DFT results

## Mo$_2$NbTaP$_4$ (space group #156), point defect $\mathrm{Cl_{P}}$ (site 3 of 8), with 4.17% chlorine
HSE results
near-Fermi-level density of states (DOS, window half-width ≈ 0.4 eV): 0.366 states/eV per atom

## SnAu (space group #62)
r²SCAN results
near-Fermi-level density of states (DOS, window half-width ≈ 0.4 eV): 0.405 states/eV per atom

## NbB$_2$ (space group #164), point defect $\mathrm{Bi_{Nb}}$, 1-in-18 replacement
r2SCAN+SOC results
near-Fermi-level density of states (DOS, window half-width ≈ 0.4 eV): 0.333 states/eV per atom

## 1T-TiSe$_2$
N12 results
near-Fermi-level density of states (DOS, window half-width ≈ 0.4 eV): 0.366 states/eV per atom

## Sn$_3$PdLa$_3$Ge$_2$ (space group #157)
HSE results
near-Fermi-level density of states (DOS, window half-width ≈ 0.4 eV): 0.476 states/eV per atom

## Ca3PtGa3Sn2 (space group P31m)
r²SCAN results
near-Fermi-level density of states (DOS, window half-width ≈ 0.4 eV): 0.355 states/eV per atom

## W$_6$V$_2$CN$_7$ (space group #156), point defect $\mathrm{P_{N}}$ (site 7 of 7), with 4.76% phosphorus
HSE results
near-Fermi-level density of states (DOS, window half-width ≈ 0.4 eV): 0.344 states/eV per atom

## D022 Pd$_3$Nb (space group #139), point defect $\mathrm{Si_{Pd}}$ (site 1 of 2), with 16.7% silicon
LDA (VWN) results
near-Fermi-level density of states (DOS, window half-width ≈ 0.4 eV): 0.644 states/eV per atom